DFT results

HSE06 gives Pb$_5$Ba$_3$Si$_4$O$_{16}$ (Pm) (remark: doubtful: it includes the strain energy of another functional's geometry) a ΔH$_{mix}$ relative to Ba$_2$SiO$_4$ (Pnma) and Pb$_2$SiO$_4$ (Pnma) of -19.39 meV/atom.